First-principles data

1. K4CdBi2 (R-3m): PET-OMAD-S (machine-learned potential) elastic constant C44 3.03 GPa, Poisson's ratio (Hill average) 0.294, longitudinal speed of sound in a polycrystal 2.229 km/s, transverse speed of sound in a polycrystal 1.204 km/s, elastic Debye temperature 112.0 K
2. K2AgIrCl6 (P-3m1): PET-OMat-S (machine-learned potential) elastic constant C44 0.85 GPa, Poisson's ratio (Hill average) 0.380, longitudinal speed of sound in a polycrystal 2.115 km/s, transverse speed of sound in a polycrystal 0.929 km/s, elastic Debye temperature 101.1 K
3. AlGa₂B₂Sb₅ (R3m): DFT (PBEsol) elastic constant C44 33.04 GPa, Poisson's ratio (Hill average) 0.257, Vickers hardness (empirical estimate) 5.591 GPa, longitudinal speed of sound in a polycrystal 4.546 km/s, transverse speed of sound in a polycrystal 2.600 km/s, elastic Debye temperature 297.5 K
4. PdRb₂H₂ (I4/mmm): PET-OMat-S (machine-learned potential) elastic constant C44 4.55 GPa, Poisson's ratio (Hill average) 0.260, longitudinal speed of sound in a polycrystal 2.509 km/s, transverse speed of sound in a polycrystal 1.429 km/s, elastic Debye temperature 162.8 K
5. Al2NP (P3m1): vdW-DF2 elastic constant C44 54.13 GPa, Poisson's ratio (Hill average) 0.235, Vickers hardness (empirical estimate) 9.097 GPa, longitudinal speed of sound in a polycrystal 8.304 km/s, transverse speed of sound in a polycrystal 4.886 km/s, elastic Debye temperature 636.2 K
6. InRuLi₂ (F4̄3m): DFT-LDA elastic constant C44 56.46 GPa, Poisson's ratio (Hill average) 0.349
7. Cd3Zn2Te5 (I-4m2): PET-OMAD-S (machine-learned potential) elastic constant C44 23.70 GPa, Poisson's ratio (Hill average) 0.321, longitudinal speed of sound in a polycrystal 3.357 km/s, transverse speed of sound in a polycrystal 1.723 km/s, elastic Debye temperature 181.6 K
8. AlGaBaS₄ (P4/nbm): PET-OMat-S (machine-learned potential) elastic constant C44 14.58 GPa, Poisson's ratio (Hill average) 0.269, longitudinal speed of sound in a polycrystal 4.049 km/s, transverse speed of sound in a polycrystal 2.276 km/s, elastic Debye temperature 252.1 K
9. AlTaTi (P6₃/mmc): PET-MAD-S 1.6 (machine-learned potential) elastic constant C44 72.21 GPa, Poisson's ratio (Hill average) 0.236, longitudinal speed of sound in a polycrystal 5.488 km/s, transverse speed of sound in a polycrystal 3.226 km/s, elastic Debye temperature 417.3 K
10. Ca₂SrNSb (P4/mmm): PET-MAD-S 1.6+D3(BJ) (machine-learned potential) elastic constant C44 40.22 GPa, Poisson's ratio (Hill average) 0.181, longitudinal speed of sound in a polycrystal 5.440 km/s, transverse speed of sound in a polycrystal 3.394 km/s, elastic Debye temperature 385.5 K
11. GaYSc₆O₁₂ (R3̄): DFT (PBEsol) elastic constant C44 75.20 GPa, highest zone-centre vibration of the computed cell 640.2 cm⁻¹, energy of mixing from Sc3YO6 and Sc3GaO6 in the R-3 structure -19.64 meV/atom, Poisson's ratio (Hill average) 0.316, longitudinal speed of sound in a polycrystal 8.014 km/s, transverse speed of sound in a polycrystal 4.159 km/s
12. TlY₂CsS₄ (P6̄m2): MACE-MPA-0 (machine-learned potential) elastic constant C44 20.66 GPa, Poisson's ratio (Hill average) 0.261, longitudinal speed of sound in a polycrystal 3.916 km/s, transverse speed of sound in a polycrystal 2.227 km/s, elastic Debye temperature 242.4 K
13. Ru₂TiCN₂ (P3̄m1): hybrid DFT (HSE06) elastic constant C44 24.20 GPa, Poisson's ratio (Hill average) 0.373, longitudinal speed of sound in a polycrystal 6.714 km/s, transverse speed of sound in a polycrystal 3.022 km/s, elastic Debye temperature 471.5 K
14. BaFe2Sb2 (I4/mmm): PET-OMat-S (machine-learned potential) (remark: not the ground state) elastic constant C44 33.83 GPa, Poisson's ratio (Hill average) 0.310, longitudinal speed of sound in a polycrystal 3.603 km/s, transverse speed of sound in a polycrystal 1.892 km/s, elastic Debye temperature 219.5 K
15. Cu₂Pt₃Ca (P6/mmm): hybrid DFT (HSE06) elastic constant C44 53.82 GPa, Poisson's ratio (Hill average) 0.297, longitudinal speed of sound in a polycrystal 4.400 km/s, transverse speed of sound in a polycrystal 2.365 km/s, elastic Debye temperature 305.2 K
16. Be3HgS3Se (R3m): DFT (PBEsol) elastic constant C44 11.64 GPa
17. Al5P4As (I-4m2): PET-OMAD-S (machine-learned potential) elastic constant C44 53.84 GPa, Poisson's ratio (Hill average) 0.279, Vickers hardness (empirical estimate) 6.227 GPa, longitudinal speed of sound in a polycrystal 7.129 km/s, transverse speed of sound in a polycrystal 3.946 km/s, elastic Debye temperature 475.0 K
18. Zn₂Ba₂PSbF₂ (P4mm): DFT (PBEsol) elastic constant C44 28.08 GPa, Poisson's ratio (Hill average) 0.291, longitudinal speed of sound in a polycrystal 3.910 km/s, transverse speed of sound in a polycrystal 2.124 km/s, elastic Debye temperature 253.9 K
19. Ga4BAs5 (R3m): DFT (PBEsol) elastic constant C44 42.99 GPa, Poisson's ratio (Hill average) 0.248, Vickers hardness (empirical estimate) 7.012 GPa, longitudinal speed of sound in a polycrystal 5.111 km/s, transverse speed of sound in a polycrystal 2.960 km/s, elastic Debye temperature 355.6 K
20. WMo5Pt2 (P-4m2): PET-OMat-S (machine-learned potential) elastic constant C44 54.74 GPa, Poisson's ratio (Hill average) 0.362, longitudinal speed of sound in a polycrystal 5.047 km/s, transverse speed of sound in a polycrystal 2.346 km/s, elastic Debye temperature 314.0 K
21. MoWTa₂C₄ (P3m1): PET-OMAD-S (machine-learned potential) elastic constant C44 185.0 GPa, Poisson's ratio (Hill average) 0.253, longitudinal speed of sound in a polycrystal 6.519 km/s, transverse speed of sound in a polycrystal 3.746 km/s, elastic Debye temperature 560.4 K
22. Ag₂Sr₂PAs (P6̄m2): PET-OMat-S (machine-learned potential) elastic constant C44 26.91 GPa, Poisson's ratio (Hill average) 0.248, longitudinal speed of sound in a polycrystal 4.137 km/s, transverse speed of sound in a polycrystal 2.394 km/s, elastic Debye temperature 271.8 K
23. PtCoNbSi₂ (I4̄m2): hybrid DFT (HSE06) elastic constant C44 62.02 GPa, Poisson's ratio (Hill average) 0.331, longitudinal speed of sound in a polycrystal 5.913 km/s, transverse speed of sound in a polycrystal 2.975 km/s, elastic Debye temperature 414.1 K
24. Ir₆RuTi (P4/mmm): MACE-MPA-0 (machine-learned potential) elastic constant C44 221.2 GPa, Poisson's ratio (Hill average) 0.270, longitudinal speed of sound in a polycrystal 5.742 km/s, transverse speed of sound in a polycrystal 3.225 km/s, elastic Debye temperature 438.9 K